| compound | symmetry | theory | result |
|---|---|---|---|
| FeBa2O4 | P2_1/c, #14 | r²SCAN+U | mean net atomic charge of Ba from Bader analysis 1.59 e; mean net atomic charge of Fe from Bader analysis 1.75 e; mean net atomic charge of O from Bader analysis -1.23 e |
| SnZnAg2Te3S | Cm, #8 | r²SCAN+rVV10 | mean net atomic charge of Ag from Bader analysis 0.22 e; mean net atomic charge of Zn from Bader analysis 0.69 e; mean net atomic charge of Sn from Bader analysis 1.00 e; mean net atomic charge of Te from Bader analysis -0.42 e; mean net atomic charge of S from Bader analysis -0.84 e |
| C4H8F2O6Pb2S2 | C2/c, #15 | r²SCAN+rVV10 | mean net atomic charge of Pb from Bader analysis 1.60 e; mean net atomic charge of H from Bader analysis 0.05 e; mean net atomic charge of C from Bader analysis -0.05 e; mean net atomic charge of O from Bader analysis -1.40 e; mean net atomic charge of S from Bader analysis 3.33 e; mean net atomic charge of F from Bader analysis -0.80 e |
| C6H12FeN8O8 | P-1, #2 | r²SCAN+rVV10 | mean net atomic charge of Fe from Bader analysis 1.43 e; mean net atomic charge of C from Bader analysis 0.93 e; mean net atomic charge of O from Bader analysis -0.89 e; mean net atomic charge of N from Bader analysis -0.69 e; mean net atomic charge of H from Bader analysis 0.47 e |
| Pt3RhSr2As4 | P-4m2, #115 | DFT-r2SCAN | mean net atomic charge of Sr from Bader analysis 1.44 e; mean net atomic charge of Rh from Bader analysis -0.31 e; mean net atomic charge of Pt from Bader analysis -0.74 e; mean net atomic charge of As from Bader analysis -0.09 e |
| MgY4Te5 | I4/m, #87 | r²SCAN+rVV10 | mean net atomic charge of Y from Bader analysis 1.63 e; mean net atomic charge of Mg from Bader analysis 1.60 e; mean net atomic charge of Te from Bader analysis -1.63 e |
| germanium dioxide | P6_322, #182 | DFT-r2SCAN | mean net atomic charge of Ge from Bader analysis 2.59 e; mean net atomic charge of O from Bader analysis -1.30 e |
| Pt3NbY2Ge4 | P-4m2, #115 | DFT-r2SCAN | mean net atomic charge of Y from Bader analysis 1.81 e; mean net atomic charge of Nb from Bader analysis 1.00 e; mean net atomic charge of Pt from Bader analysis -1.43 e; mean net atomic charge of Ge from Bader analysis -0.08 e |
| RuZr6N | P-1, #2 | DFT-r2SCAN | mean net atomic charge of Zr from Bader analysis 0.75 e; mean net atomic charge of Ru from Bader analysis -2.56 e; mean net atomic charge of N from Bader analysis -1.94 e |
| TaZr4C4 | I4/m, #87 | DFT-r2SCAN | mean net atomic charge of Zr from Bader analysis 1.82 e; mean net atomic charge of Ta from Bader analysis 1.07 e; mean net atomic charge of C from Bader analysis -2.09 e |
| In8Mg3Ca3 | Immm, #71 | DFT-r2SCAN | mean net atomic charge of Ca from Bader analysis 1.37 e; mean net atomic charge of Mg from Bader analysis 1.16 e; mean net atomic charge of In from Bader analysis -0.95 e |
| ZnMgSr | P-62m, #189 | DFT-r2SCAN | mean net atomic charge of Sr from Bader analysis 1.25 e; mean net atomic charge of Mg from Bader analysis 0.80 e; mean net atomic charge of Zn from Bader analysis -2.05 e |
| CdPu4O12 | C2/m | r²SCAN+U | mean net atomic charge of Cd from Bader analysis 1.31 e; mean net atomic charge of Pu from Bader analysis 2.69 e; mean net atomic charge of O from Bader analysis -1.00 e |
| ZnPtMg6 | I4/mmm, #139 | DFT-r2SCAN | mean net atomic charge of Mg from Bader analysis 0.85 e; mean net atomic charge of Pt from Bader analysis -3.58 e; mean net atomic charge of Zn from Bader analysis -1.53 e |
| C18H12AuS12 | P-1, #2 | r²SCAN+rVV10 | mean net atomic charge of Au from Bader analysis 0.35 e; mean net atomic charge of C from Bader analysis -0.17 e; mean net atomic charge of H from Bader analysis 0.04 e; mean net atomic charge of S from Bader analysis 0.19 e |
| AlTlS2 | C2/c, #15 | r²SCAN+rVV10 | mean net atomic charge of Tl from Bader analysis 0.66 e; mean net atomic charge of Al from Bader analysis 2.34 e; mean net atomic charge of S from Bader analysis -1.50 e |